formula	symmetry	case	functional	remark	calculated electronic band gap [eV]
Ge<sub>2</sub>Si	No. 12	(010) in-plane biaxial strain of +1%, no out-of-plane cell relaxation	GFN1-xTB (tight binding)	doubtful: the gap is so narrow that the bands may be crossed or inverted	0.10
H4NF	P63mc	-	GW (G0W0 from PBE)	-	9.54